Al4Co5IrTiW in Pmmm, #47; PBEsol+DMFT; calculated band gap: 0.00 eV